Within DFT (PBEsol), rhombohedral Na<sub>2</sub>Sb<sub>4</sub>O<sub>11</sub> (R-3c) (+1% biaxial strain in the (10-10) plane) is found to have an E(ε) − E(0) of 1.634 meV atom⁻¹ and an average in-plane stress (σ<sub>xx</sub> + σ<sub>yy</sub>)/2 (tensile > 0) of 2.236 GPa.